Simulation summary

compound & case & functional & (+2/+1) CTL above the VBM [eV] & (+1/0) CTL above the VBM [eV] \\
\hline
c-elemental silicon & N$_{i}$-Bi$_{Si}$ & r²SCAN & -0.09 & 0.14 \\